DFT results

crystal  space group  theory  result
orthorhombic CaYPtCu  Amm2  r2SCAN  mean Bader charge (Ca) 1.34 e; mean Bader charge (Y) 1.64 e; mean Bader charge (Pt) -1.96 e; mean Bader charge (Cu) -1.03 e
tetragonal Cu7ZnSi2  I4/mmm  r2SCAN  mean Bader charge (Cu) -0.06 e; mean Bader charge (Zn) 0.20 e; mean Bader charge (Si) 0.11 e
orthorhombic BaO2  Pnma  r2SCAN  mean Bader charge (Ba) 1.59 e; mean Bader charge (O) -0.80 e
monoclinic KSb2O4(PO4)  C2/c  r2SCAN  mean Bader charge (K) 0.91 e; mean Bader charge (Sb) 3.14 e; mean Bader charge (P) 3.90 e; mean Bader charge (O) -1.39 e